Calculated properties

B2PN in No. 115 by HSE06 -> elastic modulus C33 536.5 GPa, elastic modulus C44 266.2 GPa, Poisson's ratio νH in the Hill approximation 0.137, empirical-model Hv 34.97 GPa, polycrystalline longitudinal elastic wave velocity vl 13.07 km/s, transverse acoustic velocity vT in polycrystalline form 8.478 km/s
Hf2RuTiO8 in No. 65 by r2SCAN -> net magnetic moment μ 0.17 μ_B/atom
ZrPt2S2Te4 in No. 156 by r2SCAN+rVV10+SOC -> volume per atom 24.2 Å^3/atom
PbSiO4 in No. 82 by r2SCAN -> lowest zone-centre optic mode frequency (negative when imaginary) 118.1 cm⁻¹